- Cu4(SO4)Te (P-1): r²SCAN+rVV10 mean atomic volume 13.5 A^3/atom
- MnFeSiO4 (Pnma): r²SCAN mean atomic volume 11.1 A^3/atom
- BiCu2O3 (I4/mmm): r²SCAN+rVV10 mean atomic volume 12.6 A^3/atom
- Mg<sub>3</sub>Al<sub>3</sub>N<sub>5</sub> (P1, #1): HSE mean atomic volume 11.2 A^3/atom
- HfNi<sub>4</sub>As<sub>4</sub> (I4/mmm, #139): r²SCAN+rVV10 mean atomic volume 15.9 A^3/atom
- NiPt<sub>2</sub>CuGe<sub>4</sub> (P2/m, #10): r²SCAN+rVV10 mean atomic volume 15.7 A^3/atom
- BiSbCl<sub>8</sub> (Pnma, #62): r²SCAN mean atomic volume 32.2 A^3/atom
- NiBTe3 (P-31m): r²SCAN+rVV10 mean atomic volume 22.1 A^3/atom
- RbLi(NO3)2 (R-3): r²SCAN mean atomic volume 13.2 A^3/atom
- MnZr<sub>3</sub>N<sub>5</sub> (C2/m, #12): r²SCAN mean atomic volume 12.9 A^3/atom
- Mn<sub>4</sub>Si<sub>3</sub> (P2/m, #10): r²SCAN mean atomic volume 12.4 A^3/atom
- Mn<sub>3</sub>RuSi (P2<sub>1</sub>2<sub>1</sub>2<sub>1</sub>, #19): r²SCAN mean atomic volume 13.8 A^3/atom
- VOF (vanadium(III) oxyfluoride) (Fdd2, #43): r²SCAN+U mean atomic volume 10.1 A^3/atom
- NiAuB (Cmcm, #63): r²SCAN mean atomic volume 11.2 A^3/atom
- Cu<sub>2</sub>CdMn<sub>3</sub>O<sub>8</sub> (P4<sub>3</sub>32, #212): r²SCAN+rVV10 mean atomic volume 10.5 A^3/atom
- Ho2CrO2S4 (Immm): r²SCAN+rVV10 mean atomic volume 19.2 A^3/atom
- La2MgSnTe6 (Pm): r²SCAN+rVV10 mean atomic volume 32.3 A^3/atom
- Hf2GaN (P63/mmc): r²SCAN mean atomic volume 15.4 A^3/atom
- Co<sub>3</sub>MnSe<sub>4</sub> (P-3m1, #164): r²SCAN+rVV10 mean atomic volume 16.3 A^3/atom
- ZnTa<sub>2</sub>O<sub>5</sub> (P1, #1): r²SCAN mean atomic volume 13.8 A^3/atom
- K<sub>2</sub>NaCr<sub>3</sub>H<sub>12</sub> (C2/c, #15): r²SCAN mean atomic volume 11.2 A^3/atom
- Li<sub>3</sub>O (Pm-3m, #221): r²SCAN mean atomic volume 13.8 A^3/atom
- Ru3Te5 (Cmc21): r²SCAN+rVV10 mean atomic volume 22.2 A^3/atom
- SrZnTe<sub>2</sub> (Pmn2<sub>1</sub>, #31), no spin: r²SCAN mean atomic volume 33.2 A^3/atom
- Ti4Fe3CoSb4 (P-43m): r²SCAN mean atomic volume 17.6 A^3/atom
- LaMg3InAs4 (Pnma): r²SCAN+rVV10 mean atomic volume 26.3 A^3/atom
- Sr<sub>2</sub>RuO<sub>5</sub> (Cmce, #64): r²SCAN mean atomic volume 13.2 A^3/atom
- FeCoAl3 (P4/mmm): r²SCAN mean atomic volume 13.8 A^3/atom
- La<sub>2</sub>VO<sub>5</sub> (P-1, #2): r²SCAN+U mean atomic volume 15.4 A^3/atom
- MgMn<sub>2</sub>B<sub>4</sub> (Immm, #71): r²SCAN mean atomic volume 8.9 A^3/atom
- Ba<sub>2</sub>PtHfO<sub>6</sub> (Fm-3m, #225): r²SCAN mean atomic volume 13.7 A^3/atom
- Ni<sub>2</sub>O<sub>2</sub>·H<sub>2</sub>O (P-1, #2): r²SCAN+U+rVV10 mean atomic volume 8.1 A^3/atom